First-principles data

compound & space group & system & functional & remark & result & expt. \\
\hline
Re$_{3}$B$_{4}$ & P6$_{3}$/mmc & - & r²SCAN & - & volume 9.9 Å³/atom & - \\
La$_{5}$BiTi$_{6}$Sb$_{6}$O$_{36}$ & C2 & - & HSE06 & - & volume 13.4 Å³/atom & - \\
K2Ta3S6 & P63/mcm & - & r²SCAN & - & density 5.71 g/cm³; energy above competing phases 16 meV/atom; cohesive energy 5.34 eV/atom; states at Fermi level 0.30 per eV per atom & - \\
Nb$_{2}$WO$_{8}$ & P2$_{1}$/m & - & r2SCAN+rVV10 & - & net moment 0.00 μB/atom & - \\
TaC (tantalum monocarbide) & P6$_{3}$/mmc & - & r²SCAN & - & density 14.21 g/cm³; energy above competing phases 51 meV/atom; cohesive energy 8.38 eV/atom; states at Fermi level 0.29 per eV per atom & TaC (cubic, Fm-3m): density 14.5 g/cm³ (293 K), cohesive energy 8.51 eV per atom (atomization energy from thermochemical data at 298 K) \\
Y$_{5}$Ni$_{10}$Al$_{2}$ & Imm2 & compare: mixture & PBEsol & - & band gap in PBEsol 0.00 eV & - \\
X1-thulium monosilicate & - & - & HSE06 & 4f levels left out & theoretical band gap 6.52 eV & - \\
ScZr$_{5}$ZnSb & Immm & - & r²SCAN & - & mean energy of a set of vacancies 1.70 eV & - \\
RuOF$_{2}$ & P6/mmm & - & HSE06 & - & theoretical least direct gap 2.32 eV & - \\
MgCN$_{2}$ (magnesium carbodiimide) & R$\bar{3}$m & - & r²SCAN & - & bulk modulus 106 GPa & - \\
Sr$_{9}$Bi$_{4}$O$_{3}$ & I4mm & - & r²SCAN & - & net moment 0.00 μB/atom & - \\
Zn$_{6}$Hf$_{7}$N$_{14}$ & P3 & - & r²SCAN & - & net moment 0.00 μB/atom & - \\